DFT results

(101) surface of α-cristobalite SiO$_2$ with a single-silanol density of 4.9 nm⁻², etch step (*O)3Si(CF3) + HF(g) + H2O(g) → (*O)3SiF + CHF3(g) + H2O(g) (HF replacing CF3, with H2O as the proton's relay), simulation cell of 1.63 nm²; RPBE//r2SCAN+rVV10 (remark: not checked against measurements); energy of reaction for infinitely separated reactants and products -1.95 eV